DFT results

PtCaSb (No. 62), (001) face, terminated by Ca over PtSb by r2SCAN meta-GGA -> outer atoms move out from slab middle (Ca) -0.25 Å
fergusonite terbium orthotantalate, magnesium at the terbium position, in the growth that favours it most by r2SCAN with HSE06 band edges (remark: further charges may be stable) -> formation energy with Fermi level at valence band top (charge +3) -0.03 eV, formation energy with Fermi level at valence band top (charge +2) 0.89 eV, formation energy with Fermi level at valence band top (charge +1) 2.34 eV, formation energy with Fermi level at valence band top (charge 0) 2.57 eV, formation energy with Fermi level at valence band top (charge -1) 3.46 eV
Al7Cu2Co (No. 128), niobium dissolved at low concentration by r2SCAN meta-GGA (remark: it replaces Al; with a chemical potential of -0.07 eV for the replaced atom) -> heat of solution from its element 0.36 eV
V2P4S13 (No. 2) by r2SCAN+rVV10 -> layer thickness between outermost nuclei 3.29 Å, layer spacing in the crystal 5.78 Å, shortest contact between layers 3.45 Å
CaRu2O6 (P-31m), (0001) surface, ending in half a plane of Ca over 3 O by r2SCAN meta-GGA -> filled surface states above valence top 0.22 eV, tensile surface stress averaged over directions -2.9 N/m
HfSi2O6 (No. 15), (110) face, terminated by O over HfO by r2SCAN meta-GGA -> surface energy 1.03 J/m2
zinc-blende cadmium(II) telluride, lithium at the cadmium position by r2SCAN+rVV10 with HSE06 band edges -> transition level above valence band (0/-1) 0.07 eV, transition level below conduction band (0/-1) 1.50 eV; vs experimental value: CdTe (F-43m): defect level above the valence band 0.05 eV (for Li, acceptor, substitutional on Cd site), defect level above the valence band 57.8 meV (for Li, substitutional acceptor, photoluminescence)
ordered Mg0.75Zn0.25S (No. 215), nitrogen at the sulfur position by HSE06 hybrid DFT -> transition level above valence band (+3/+2) 0.46 eV, transition level below conduction band (+3/+2) 3.64 eV, transition level above valence band (0/-1) 1.10 eV, transition level below conduction band (0/-1) 3.00 eV
GaMg2AgTe4 (No. 121), silicon at the gallium position by r2SCAN+rVV10 with HSE06 band edges -> emission width at 300 K (hole capture at charge 0) 0.30 eV
CaMg4Sn2 (P42/mnm), (100) surface, ending in Mg over Mg and Sn by r2SCAN meta-GGA -> work function 3.61 eV
La2Pd2O5 (P42/m), La on Pd's site, in the growth that favours it most by r2SCAN with HSE06 band edges (remark: further charges may be stable) -> formation energy with Fermi level at valence band top (charge +1) 0.73 eV, formation energy with Fermi level at valence band top (charge 0) 2.82 eV
ordered MgSiAs0.5P1.5 (No. 5), oxygen at the arsenic position by r2SCAN with HSE06 band edges -> zero phonon line (hole capture at charge 0) 0.98 eV, relaxation energy (hole capture at charge 0) 0.44 eV, mean phonon energy (hole capture at charge 0) 35 meV, classical barrier to nonradiative capture (hole capture at charge 0) 0.17 eV, emission peak if radiative (hole capture at charge 0) 0.54 eV, emission width at 300 K (hole capture at charge 0) 0.38 eV
ferroelectric orthorhombic zirconium(IV) oxide, tin at the zirconium position by HSE06 hybrid DFT -> transition level above valence band (0/-2) 4.33 eV, transition level below conduction band (0/-2) 1.18 eV
perovskite barium zirconium trisulfide, potassium at the barium position by r2SCAN+rVV10 with HSE06 band edges (remark: further charges may be stable) -> transition level above valence band (+1/-1) 0.40 eV, transition level below conduction band (+1/-1) 1.41 eV
Cu2ZnGeTe3.75S0.25 (No. 82), random solid solution by HSE06 hybrid DFT -> computed band gap 0.60 eV
In3Pt2PdY3 (No. 189), (11-20) face, terminated by half a plane of In over 2 Y by r2SCAN meta-GGA -> work function 3.08 eV